First-principles data

amorphous In-Ga mixed oxide with a molar In-to-Ga ratio of 2:1, Ga atom (bonded to 4 O; 1.99 Å from the defect) at an O vacancy (charge +2; the missing O was bonded to 2 In and 1 Ga; nearest metals Ga at 2.0 Å, In at 2.3 Å, In at 2.6 Å, Ga at 2.9 Å and Ga at 3.7 Å)
functional: r²SCAN
remark: not checked against measurements; a learned potential made the glass; without the cell's charged background, about 0.2 eV higher per unit of positive charge; with the core hole its sign may differ
initial-state Ga 1s binding energy relative to the average for gallium in the defect-free film: 0.15 eV
initial-state contribution to the Ga 1s binding energy shift, referenced to the same atom with no defect present: 0.45 eV

amorphous In-Ga oxide (In:Ga = 1:5), Ga atom (bonded to 4 O; 2.89 Å from the defect) at interstitial H (charge -1; as a hydroxyl; nearest metals Ga at 2.5 Å, Ga at 2.5 Å, Ga at 2.6 Å, Ga at 2.6 Å and Ga at 2.9 Å)
functional: r²SCAN
remark: not checked against measurements; a learned potential made the glass; metals trap two of the electrons, and in HSE06 such forms are almost never as stable as charge +1; includes a lasting rearrangement of the glass; without the cell's charged background, about 0.2 eV higher per unit of positive charge; with the core hole its sign may differ
initial-state Ga 1s binding energy relative to the average for gallium in the defect-free film: 0.15 eV
initial-state contribution to the Ga 1s binding energy shift, referenced to the same atom with no defect present: 0.12 eV

amorphous Ga-Zn mixed oxide with a molar Ga-to-Zn ratio of 2:1, Ga atom (bonded to 4 O; 3.76 Å from the defect) at an O vacancy (charge +2; the missing O was bonded to 2 Ga and 1 Zn; nearest metals Zn at 1.9 Å, Ga at 1.9 Å, Ga at 3.0 Å, Zn at 3.3 Å and Ga at 3.5 Å)
functional: r²SCAN
remark: not checked against measurements; a learned potential made the glass; without the cell's charged background, about 0.2 eV higher per unit of positive charge; with the core hole its sign may differ
initial-state Ga 1s binding energy relative to the average for gallium in the defect-free film: 0.03 eV
initial-state contribution to the Ga 1s binding energy shift, referenced to the same atom with no defect present: -0.03 eV

amorphous In-Ga-Zn oxide (In:Ga:Zn = 2:3:1), Ga atom (bonded to 4 O; 3.11 Å from the defect) at interstitial H (charge -1; as H on metal; nearest metals Ga at 1.5 Å, Ga at 2.4 Å, Ga at 2.8 Å, Ga at 3.1 Å and Ga at 3.3 Å)
functional: r²SCAN
remark: not checked against measurements; a learned potential made the glass; usually not the lowest form at this charge; includes a lasting rearrangement of the glass; without the cell's charged background, about 0.2 eV higher per unit of positive charge; with the core hole its sign may differ
initial-state Ga 1s binding energy relative to the average for gallium in the defect-free film: -0.17 eV
initial-state contribution to the Ga 1s binding energy shift, referenced to the same atom with no defect present: -0.10 eV

non-crystalline Ga2O3, Ga atom (neighbours O at 1.87, 1.87 and 1.87 Å; H at 1.52 Å; nearest metal Ga at 2.94 Å; 1.52 Å from the defect) at an O vacancy holding one H (charge -1; as H on metal; the missing O was bonded to 3 Ga; nearest metals Ga at 1.6 Å, Ga at 1.9 Å, Ga at 2.1 Å, Ga at 3.2 Å and Ga at 3.4 Å)
functional: r²SCAN
remark: not checked against measurements; a learned potential made the glass; metals trap two of the electrons; without the cell's charged background, about 0.2 eV higher per unit of positive charge; with the core hole its sign may differ
initial-state Ga 1s binding energy relative to the average for gallium in the defect-free film: -0.14 eV
initial-state contribution to the Ga 1s binding energy shift, referenced to the same atom with no defect present: -0.35 eV